Calculated properties

* underdense amorphous InGaZnO4 of density 4.75 g/cm³, O atom (bonded to 1 In, 1 Ga and 1 Zn; to 2 In, 1 Ga and 1 Zn without the defect; 1.85 Å from the defect) at interstitial H (charge +1; as a hydroxyl; nearest metals Zn at 2.4 Å, In at 2.5 Å, Zn at 2.8 Å, Zn at 2.9 Å and Ga at 3.2 Å): LAK on r²SCAN geometries (remark: such values missed their lab check; a learned potential made the glass; includes a lasting rearrangement of the glass) quadrupole coupling C_Q of ¹⁷O 3.03 MHz